Computed values

1. Li5PO (P4/mmm): GGA-PBEsol (remark: doubtful) mean electronic dielectric constant ε∞ 5.575, mean long-wavelength refractive index 2.361
2. Ir5Nb2Ta2 (Immm): r²SCAN θD^el 362.1 K
3. Bi2K6SC4O16 (Fd-3): r²SCAN DOS near EF (about ±0.4 eV) 0.193 states/eV per atom
4. Rh3Ni3Ru2Al8 (P4/mmm), +0.5% biaxial strain in the (001) plane: GGA-PBEsol theoretical electronic band gap 0.00 eV
5. Al2SSe2 (Cc), constrained to the Ga2SSe2 lattice: TPSSh theoretical smallest direct gap 3.586 eV
6. Cd3Y2O6 (R3m): MACE-MPA-0 (machine-learned potential) enthalpy of formation -2.23 eV per atom
7. FeSi (Pm-3m): r²SCAN cell volume per atom 10.2 A^3/atom
8. PtTaS3Se (P3m1): LDA (VWN) DOS near EF (about ±0.2 eV) 0.361 states/eV per atom
9. UCo2Ni2In (Imm2): DFT-LDA DOS near EF (about ±0.4 eV) 1.238 states/eV per atom
10. Cu2PtPdO4 (P2/m): MACE-MPA-0 (machine-learned potential) enthalpy of formation -0.50 eV per atom
11. Zn2HfSnO6 (R3): r²SCAN cell volume per atom 11.4 A^3/atom
12. Ti3Se (Cmcm): HISS cell volume per atom 15.9 A^3/atom
13. MnAg2TeO6 (R3): GGA-PBEsol magnetic moment 0.30 μB/atom
14. GaNiMg2O6 (R3), constrained to the Mg2PtGaO6 lattice: r²SCAN electron spin polarization in an energy window around EF -98.07 %, maximum local spin moment 0.194 μB
15. TiMnF6 (R-3): r²SCAN cell volume per atom 13.8 A^3/atom
16. C3H6CrN2O6 (P2_1/m), -1.5% isotropic strain within the (001) plane: r²SCAN+rVV10 cell volume per atom 9.7 A^3/atom
17. CBrN (R3m), on the lattice of CIN: SevenNet-0+D3(BJ) (machine-learned potential) C11 2.40 GPa, C12 1.25 GPa, C13 -0.09 GPa, C33 57.22 GPa, C44 0.95 GPa
18. Al3Cu2NiHfSc2 (Cm): GGA-PBEsol DOS near EF (about ±0.4 eV) 0.525 states/eV per atom, configurational energy (Amm2 ordering taken as zero) -3.541 meV/atom
19. Mg3CdO4 (R-3m): AK13 (remark: doubtful) directional harmonic mean hole mass ⟨1/mh*⟩⁻¹ 1.201 m₀
20. Cu5Al (P2/m), constrained to the NiCu5 lattice: DFT-LDA theoretical electronic band gap 0.00 eV
21. Ni3Ir3Hf2 (Pmmm), +0.75% isotropic strain within the (010) plane: r²SCAN cell volume per atom 14.2 A^3/atom
22. L11 PtCu (R-3m): GGA-PBEsol B0 231 GPa
23. Sn4PdNiFe2Ta4 (I-4): HSEsol electron band mass 0.71 m₀
24. ScGeSbSe4 (R3m): rev-vdW-DF2 enthalpy of formation -0.76 eV per atom